the gas-phase dissociative ionization e⁻ + Hhfac → hfac + H⁺ + 2 e⁻, parent molecule: hexafluoroacetylacetone (enol), hfac: the neutral radical of the hexafluoroacetylacetonato ligand; PBE0-D3(BJ)//ωB97X-D3(BJ); thermodynamic threshold (T = 0 K) 17.78 eV
Ge (germanium), Clᵢ diffusion, path: the lowest for long-range travel, charge +1; hybrid DFT (HSE06) (remark: a rival form or path lies close; the same calculation in r2SCAN missed its lab check); migration volume (positive if pressure raises the barrier) 3.3 Å³; dE_m/dε for in-plane biaxial strain, (001) plane (ε > 0 in tension, min. over orientations) -41 meV/%; dE_m/dε for in-plane biaxial strain, (001) plane (ε > 0 in tension, max. over orientations) 24 meV/%; minimum strain derivative of the migration barrier over orientations, uniaxial stress along [110] (tensile strain positive) -61 meV/%; maximum strain derivative of the migration barrier over orientations, uniaxial stress along [110] (tensile strain positive) 37 meV/%
amorphous TiO2 with 4.1 OH per nm², reaction C5H7O2* + H* → Hacac at a full inhibitor layer of acetylacetone (enol) (bound by Hacac + OH* → C5H7O2* + H2O; 2.0 per nm²), 1.46 nm² cell; transition-state theory on rev-vdW-DF2//r2SCAN+rVV10 (remark: r2SCAN+rVV10 missed its lab check on layers' densities and losses; a higher saddle may lie on the way; one patch of a glass that a learned potential made); forward Arrhenius activation energy at 250 °C 0.29 eV; log10 of the first-order rate constant of the forward reaction in s⁻¹ at 250 °C 10.2; log10 of the backward rate constant (s⁻¹) at 250 °C 12.4
beta-gallium oxide (No. 12), substitutional Zn impurity at the Ga site, tetrahedral Ga site, charge -1, no free-carrier scattering, averaged over directions; HSE06 (partly with r2SCAN force constants) + T-matrix and Boltzmann transport (remark: the same calculation in r2SCAN missed its lab check on dopants that give free carriers; the defect's scattering is probably a little low); n_defect for a 10% reduction in κL at 300 K 2.5e+20 cm⁻³
(2×2)-O/Ru(0001) (0.25 ML, hcp hollow), surface Ru atom (bonded to 9 Ru, and to Br and Hf of the adsorbate; 1.2 Å below the adsorbate-free surface's top heavy atom; one of 2 alike) beside intact adsorbed HfBr4, coverage 0.99 per nm²; r2SCAN ΔSCF on r2SCAN+rVV10 geometries (remark: its lab check passed, but had no case like this; partly dissociated, with a bond stretched by over 18%; a bond of the surface opens); Ru 3d5/2 core-level binding energy relative to EF (calibrated against one experimental peak) 279.77 eV; Ru 3d5/2 chemical shift referenced to the substrate's own Ru 3d5/2 line -0.22 eV; initial-state term of ΔEB(Ru 3d5/2) relative to the substrate line -0.21 eV; Ru 3d5/2 XPS shift due to final-state effects, measured from the substrate's own peak -0.01 eV
Si2ON2 (Cmc21), Co on Si's site; r2SCAN with HSE06 band edges (remark: less sure for a partly filled d or f shell; the host's gap may be too narrow; this method missed its lab check); (+/0) charge transition level above the VBM 0.72 eV; (+/0) charge transition level below the CBM 5.89 eV; (0/−) charge transition level above the VBM 1.97 eV; (0/−) charge transition level below the CBM 4.65 eV; (−/2−) charge transition level above the VBM 3.91 eV; (−/2−) charge transition level below the CBM 2.70 eV
isolated Fe⁰–Re⁰ atom pair, lowest electronic state found, relative to the separate atoms; scalar-relativistic CCSD(T) (remark: not checked against measurements; lacks spin-orbit coupling, which matters here; less sure, as one determinant describes the pair poorly); potential energy of interaction with the atoms 1.6 Å apart 4.361 eV; potential energy of interaction with the atoms 1.8 Å apart 1.717 eV
amorphous In-Ga-Zn-O (In:Ga:Zn = 2:1:1), O atom (bonded to 1 In and 2 Zn at 1.87 to 2.05 Å), defect-free, quenched sample 6; DFT (r2SCAN) (remark: such values missed their lab check; a learned potential made the glass); ¹⁷O quadrupole coupling constant (C_Q) 4.88 MHz; electric-field-gradient (EFG) asymmetry η 0.50
amorphous Al₂O₃ film surface with an areal OH density of 7.2/nm², reaction O-[C4H12NSi]* + Mo(NtBu)2(NMe2)2 → O-Mo(NtBu)2(NMe2)* + [C4H12NSi]NMe2 (Mo(NtBu)2(NMe2)2 = bis(tert-butylimido)bis(dimethylamido)molybdenum) at a full inhibitor layer of bis(dimethylamino)dimethylsilane (bound by SiMe2(NMe2)2 + H* → SiC4H12N* + C2H7N; 1.8 per nm²), 1.11 nm² cell, gas at 10 Pa; transition-state theory on ωB97M-V//r2SCAN+rVV10 (remark: not checked against measurements; a higher saddle may lie on the way; an unconfirmed saddle; crowded by its periodic images; one patch of a glass that a learned potential made; the separated products may be too high; the slab has a lower form; with estimated vibrations); log10 of the net rate per site in s⁻¹ at 150 °C, ignoring competing reactions -35.9; log10 of the net rate per site in s⁻¹ at 250 °C, ignoring competing reactions -30.2; log10 of the net rate per site in s⁻¹ at 350 °C, ignoring competing reactions -26.4
LuSi (lutetium monosilicide) (No. 63), Lu interstitial, in an open site, not as a dumbbell, lowest such form found; DFT (r2SCAN); ΔV_rel, 96-site supercell 24.9 Å³; Bader charge of the Lu interstitial 0.57 e
one gold atom on free-standing monolayer 1H-MoTe₂ with oxygen in place of one tellurium of the upper face; HSE06+rVV10 on r2SCAN+rVV10 geometries (remark: not checked against measurements); permeation barrier through the sheet from the upper side, relative to the adsorption site where the atom lands 1.29 eV; crossing barrier from the lower face to the upper face, with the landed adatom as initial state 1.36 eV
AlMe3 adsorbed on GaN(10-10), with one NH2 on each top Ga and one H on each top N, coverage 1.01 per nm², intact; r2SCAN+rVV10 (remark: not checked against measurements); adsorption energy referenced to ½ (AlMe3)2 -1.02 eV